Simulation summary

1. B2 caesium bromide: B3LYP highest Γ-point phonon frequency including LO-TO splitting 97.7 cm-1, LO phonon frequency at Γ 97.7 cm-1; vs expt.: zone-centre LO phonon 112 cm⁻¹ (infrared reflectivity oscillator fit)
2. inverse spinel diiron nickel tetraoxide in Imma: vdW-DF-cx (remark: the same as without the splitting, since it is a metal in vdW-DF-cx) highest Γ-point phonon frequency including LO-TO splitting 615 cm-1
3. magnetoplumbite-type BaM: BLYP (remark: the same as without the splitting, since it is a metal in BLYP) highest Γ-point phonon frequency including LO-TO splitting 565 cm-1
4. rhombohedral Sc3CrO6 in R-3: PBE0 highest Γ-point phonon frequency including LO-TO splitting 751 cm-1
5. tetragonal zinc manganese oxide (ZnMn2O4) in I41/amd: PBEsol highest Γ-point phonon frequency including LO-TO splitting 672 cm-1
6. zero-dimensional perovskite tetracesium lead hexabromide: r2SCAN+D4 highest Γ-point phonon frequency including LO-TO splitting 128 cm-1
7. 2H-tungsten(IV) selenide in P63/mmc: r2SCAN+rVV10 highest Γ-point phonon frequency including LO-TO splitting 311 cm-1
8. KLuW2O8 in C2/c: r2SCAN+D3 highest Γ-point phonon frequency including LO-TO splitting 949 cm-1
9. rock-salt columbium carbide in Fm-3m: OFR2 (remark: the same as without the splitting, since it is a metal in OFR2) highest Γ-point phonon frequency including LO-TO splitting 521 cm-1
10. rock-salt strontium monoxide in Fm-3m: HSE06+D3 highest Γ-point phonon frequency including LO-TO splitting 494 cm-1, LO phonon frequency at Γ 494 cm-1; vs expt.: zone-centre LO phonon 472 cm⁻¹
11. 1T-titanium(IV) selenide: OFR2 (remark: the same as without the splitting, since it is a metal in OFR2) highest Γ-point phonon frequency including LO-TO splitting 302 cm-1
12. rutile-type manganous fluoride: HSEsol highest Γ-point phonon frequency including LO-TO splitting 501 cm-1
13. rock-salt indium(II) telluride: PBE0 (remark: the same as without the splitting, since it is a metal in PBE0) highest Γ-point phonon frequency including LO-TO splitting 79.5 cm-1
14. Ti2AlC MAX phase in P63/mmc: r2SCAN, harmonic (remark: the same as without the splitting, since it is a metal in r²SCAN) highest Γ-point phonon frequency including LO-TO splitting 650 cm-1
15. cubic dimagnesium silicide (Mg2Si) in Fm-3m: r2SCAN+D4 highest Γ-point phonon frequency including LO-TO splitting 357 cm-1, LO phonon frequency at Γ 357 cm-1; vs expt.: zone-centre LO phonon 350 cm⁻¹ (300 K, free-carrier Drude term subtracted, dispersive Fourier reflection spectroscopy)
16. Ta4AlC3 in P63/mmc: BLYP (remark: the same as without the splitting, since it is a metal in BLYP) highest Γ-point phonon frequency including LO-TO splitting 668 cm-1
17. rhombohedral barium orthovanadate (Ba3V2O8) in R-3m: HSEsol highest Γ-point phonon frequency including LO-TO splitting 974 cm-1
18. spinel ZnFe2O4 in Fd-3m: r2SCAN+D4 (remark: with HSE06's ε∞) highest Γ-point phonon frequency including LO-TO splitting 643 cm-1
19. Co3O4 in Fd-3m: revPBE+D3 (remark: D3 may have made this false) highest Γ-point phonon frequency including LO-TO splitting 637 cm-1
20. AlB2-type magnesium diboride: vdW-DF-cx (remark: the same as without the splitting, since it is a metal in vdW-DF-cx) highest Γ-point phonon frequency including LO-TO splitting 679 cm-1
21. 1T-vanadium(IV) selenide: rVV10 (remark: the same as without the splitting, since it is a metal in rVV10) highest Γ-point phonon frequency including LO-TO splitting 308 cm-1
22. M-type hexaferrite SrM: r2SCAN+U (remark: with HSE06's ε∞) highest Γ-point phonon frequency including LO-TO splitting 730 cm-1
23. manganese metatitanate-I: PBE highest Γ-point phonon frequency including LO-TO splitting 655 cm-1
24. Ba2YCu3O7 in Pmmm: revTPSS (remark: the same as without the splitting, since it is a metal in revTPSS) highest Γ-point phonon frequency including LO-TO splitting 580 cm-1